The reaction Si-CH3 + HCl → Si-Cl + CH4 of one molecule with one Si-CH3 bond in methyl-terminated OSG (SiCOH) with Me/Si = 1.0 (Si22C22O33H66 cell) (scission of one 1.85 Å bond chosen for its low-lying transition state, with 2 O and 2 C around the attacked silicon and 3 H and 1 Si around the leaving carbon, whose other bonds lie 111°, 111° and 113° from it) was studied in PBE0-D3(BJ) on r2SCAN+rVV10 geometries (remark: the glass is a bond-switching model), where its theoretical zone-centre energy gap of the cell prior to the molecule's arrival equals 7.66 eV, its theoretical zone-center band gap of the supercell with the intact molecule next to the reaction site equals 7.73 eV, its theoretical supercell bandgap at the Γ point in the transition state equals 6.67 eV and its theoretical cell bandgap at the Γ point after the reaction equals 7.72 eV.

The reaction Si-F + NH3 → Si-NH2 + HF of one molecule with one Si-F bond in fluorinated silica glass (SiOF) at 7 at.% F (simulated as Si36F8O68) (one 1.58 Å bond taken as typical, bond lengths at the attacked Si: 1.58 Å to F and 1.60, 1.62, 1.62 Å to O, outgoing F attached to 1 Si) was studied in r2SCAN+rVV10 (remark: the glass is a bond-switching model), where its theoretical zone-centre energy gap of the cell prior to the molecule's arrival equals 6.39 eV, its theoretical zone-center band gap of the supercell with the intact molecule next to the reaction site equals 4.72 eV, its theoretical supercell bandgap at the Γ point in the transition state equals 5.86 eV and its theoretical cell bandgap at the Γ point after the reaction equals 4.89 eV.

Within PBE0-D3(BJ) on r2SCAN+rVV10 geometries, the reaction Si-N + NH3 → Si-NH2 + H-N of one molecule with one Si-N bond in Hf2Si2O5N2 (amorphous) (for a single 1.78 Å bond selected for its low transition-state energy, attacked Si coordinated by 2 O and 2 N, leaving N by 1 Si and 3 Hf at 98°, 112° and 136° to that bond) (remark: a learned potential made the glass) is found to have a theoretical zone-centre energy gap of the cell prior to the molecule's arrival of 4.96 eV, a theoretical zone-center band gap of the supercell with the intact molecule next to the reaction site of 4.93 eV and a theoretical cell bandgap at the Γ point after the reaction of 5.10 eV.

The reaction B-C + HF → B-F + H-C of one molecule with one B-C bond in a-SiBCN containing 8 at.% H (Si28B24N54C8H10 cell) (at one representative 1.57 Å B–C bond, attacked B coordinated by 2 N and 1 C, leaving C by 2 B and 2 Si at 108°, 113° and 114° to that bond) was studied in PBE0-D3(BJ) on r2SCAN+rVV10 geometries (remark: the glass is a bond-switching model; this glass's gap and easiest reactions may be those of defects; the molecule splits at another bond first), where its theoretical cell bandgap at the Γ point after the reaction equals 4.34 eV.

Within PBE0-D3(BJ) on r2SCAN+rVV10 geometries, the reaction B-O + HF → B-F + H-O of one molecule with one B-O bond in borophosphosilicate glass (Si28B6P4O75, B:P:Si = 3:2:14) (one representative bond, r = 1.35 Å, attacked atom B (neighbors O ×3), leaving atom O (neighbors B ×1, Si ×1, bond angle 142°)) (remark: the glass is a bond-switching model; the highest of 2 saddles) is found to have a theoretical supercell bandgap at the Γ point in the transition state of 7.76 eV.

Within r2SCAN+rVV10, the reaction Si-N + HF → Si-F + H-N of one molecule with one Si-N bond in hydrogenated amorphous silicon carbonitride (a-SiCN:H, 39 at.% H, Si36N22C28H54 cell) (one representative bond, length 1.77 Å, reacting Si center with 1 N and 3 C neighbors, departing N with 3 Si at 113° and 119° relative to the bond) (remark: the glass is a bond-switching model; the highest of 2 saddles) is found to have a theoretical supercell bandgap at the Γ point in the transition state of 3.97 eV.

Within PBE0-D3(BJ) on r2SCAN+rVV10 geometries, the reaction Zn-O + HF → Zn-F + H-O of one molecule with one Zn-O bond in InGaZnO4 (amorphous) (at one 1.97 Å bond picked as typical, with the attacked Zn bonded to 5 O, and the leaving O to 1 Ga, 1 Zn and 1 In at angles of 99° and 126° to the bond) (remark: a learned potential made the glass) is found to have a theoretical zone-centre energy gap of the cell prior to the molecule's arrival of 3.24 eV.

The reaction Si-O + HCl → Si-Cl + H-O of one molecule with one Si-O bond in amorphous organosilicate dielectric (SiCOH) with a CH2 bridge fraction of 0.25 (model composition Si32C16O48H32) (for one representative 1.62 Å Si–O bond, attacked Si coordinated by 3 O and 1 C, leaving O by 2 Si, Si–O–Si angle 142°) was studied in PBE0-D3(BJ) on r2SCAN+rVV10 geometries (remark: the glass is a bond-switching model; the highest of 2 saddles; the attacked bond doesn't fully break; a higher saddle may lie on the way), where its theoretical supercell bandgap at the Γ point in the transition state equals 6.61 eV.

Within PBE0-D3(BJ) on r2SCAN+rVV10 geometries, the reaction Si-O + HF → Si-F + H-O of one molecule with one Si-O bond in a-SiOC (9 at.% C, H-free, Si42C10O64 supercell) (a single typical 1.61 Å bond between the attacked Si (bound to 4 O) and the leaving O (bound to 2 Si, bond angle 122°)) (remark: the glass is a bond-switching model; the attacked bond doesn't fully break) is found to have a theoretical supercell bandgap at the Γ point in the transition state of 6.71 eV and a theoretical cell bandgap at the Γ point after the reaction of 6.70 eV.

Within PBE0-D3(BJ) on r2SCAN+rVV10 geometries, the reaction Al-N + H2O → Al-OH + H-N of one molecule with one Al-N bond in Al3O3N (amorphous) (cleavage of one 1.87 Å bond chosen for a low-lying transition state, between an attacked Al bonded to 2 O and 2 N and a leaving N bonded to 4 Al at 82°, 110° and 156° to the cleaved bond) (remark: a learned potential made the glass) is found to have a theoretical zone-centre energy gap of the cell prior to the molecule's arrival of 5.35 eV, a theoretical zone-center band gap of the supercell with the intact molecule next to the reaction site of 5.61 eV, a theoretical supercell bandgap at the Γ point in the transition state of 5.48 eV and a theoretical cell bandgap at the Γ point after the reaction of 5.44 eV.

Within PBE0-D3(BJ) on r2SCAN+rVV10 geometries, the reaction Si-H + HCl → Si-Cl + H2 of one molecule with one Si-H bond in hydrogenated amorphous silicon carbide (a-SiC:H, 42 at.% H, Si40C44H60 cell) (a single 1.51 Å bond taken as typical, Si under attack has 1 Si–H and 3 Si–C bonds, leaving H is bonded to 1 Si) (remark: the glass is a bond-switching model) is found to have a theoretical zone-centre energy gap of the cell prior to the molecule's arrival of 4.57 eV, a theoretical zone-center band gap of the supercell with the intact molecule next to the reaction site of 4.55 eV, a theoretical supercell bandgap at the Γ point in the transition state of 4.13 eV and a theoretical cell bandgap at the Γ point after the reaction of 4.54 eV.

Within PBE0-D3(BJ) on r2SCAN+rVV10 geometries, the reaction Si-N + H2 → Si-H + H-N of one molecule with one Si-N bond in amorphous Si2N2O (at one 1.75 Å bond picked as typical, with the attacked Si bonded to 1 O and 3 N, and the leaving N to 3 Si at angles of 119° and 132° to the bond) (remark: a learned potential made the glass) is found to have a theoretical zone-centre energy gap of the cell prior to the molecule's arrival of 5.38 eV, a theoretical zone-center band gap of the supercell with the intact molecule next to the reaction site of 5.42 eV and a theoretical cell bandgap at the Γ point after the reaction of 5.44 eV.